Q: What does HSE06 give for Ga-site Mn adjacent to the N vacancy in GaN (gallium(III) nitride) (in its lowest form at each charge) (remark: a charge isn't stable at this strain; not checked against measurements)?
A: The transition level above the valence band top at a hydrostatic volume change of +1.5% (0/-1) is 3.125 eV and the transition level above the valence band top at +2% biaxial strain in the (001) plane (0/-1) is 3.055 eV.